Computed values

Calculations on monoclinic ordered Ga0.75Al0.25P0.5As0.5 in Cm, No. 8 with PBE yield a V/N of 22.2 Å3/atom.
With r2SCAN, we obtain for tetragonal ordered AlAs0.5P0.5 in P-4m2, No. 115 a V/N of 21.6 Å3/atom.
Calculations on Pb2Sn2SeSTe2 in Pm (1 + 1 superlattice) with PBE yield a V/N of 31.0 Å3/atom.
With PET-OMat-S (machine-learned potential), we obtain for trigonal ordered PbSi0.5Ge0.5C2 in P3m1, No. 156 ((1+1) SL) a V/N of 14.9 Å3/atom.
With PET-OMAD-S (machine-learned potential), we obtain for HfMoCN in P3m1 (1 + 1 superlattice) a V/N of 11.1 Å3/atom.
Calculations on tetragonal Ti2FeNiSn2 in P-4m2, No. 115 ((2+2) SL) with PET-OMat-S (machine-learned potential) yield a V/N of 17.8 Å3/atom.
Calculations on cubic WFe2Al in Fm-3m, No. 225 with PBEsol yield a V/N of 12.1 Å3/atom.
With MACE-MPA-0+D3(BJ) (machine-learned potential), we obtain for In3GaTe2SeS in P3m1 (2 + 2 superlattice) a V/N of 30.4 Å3/atom.
Calculations on cubic ordered Ba0.5Sr0.5ZrO3 in Fm-3m, No. 225 with PBEsol yield a V/N of 14.4 Å3/atom.
With rev-vdW-DF2, we obtain for trigonal TiSeS in P-3m1, No. 164 ((2+2) SL) a V/N of 20.2 Å3/atom.
With PBEsol, we obtain for tetragonal ordered ZnS0.5Te0.25Se0.25 in I-42m, No. 121 a V/N of 22.0 Å3/atom.
Calculations on orthorhombic Li2Mg2BiAs in Pmm2, No. 25 ((3+3) SL) with PET-OMat-S (machine-learned potential) yield a V/N of 20.4 Å3/atom.
With MACE-MPA-0 (machine-learned potential), we obtain for cubic TiGe in F-43m, No. 216 a V/N of 25.8 Å3/atom.
Calculations on rhombohedral CsLuSe2 in R-3m, No. 166 with LAK yield a V/N of 32.3 Å3/atom.
With SevenNet-0 (machine-learned potential), we obtain for orthorhombic ordered Ta0.5Nb0.5As0.5P0.5 in Imm2, No. 44 ((1+1) SL) a V/N of 17.0 Å3/atom.
With PET-OMat-S (machine-learned potential), we obtain for tetragonal ordered Hf0.5Ti0.5VCN in P4/mmm, No. 123 ((2+2) SL) a V/N of 10.2 Å3/atom.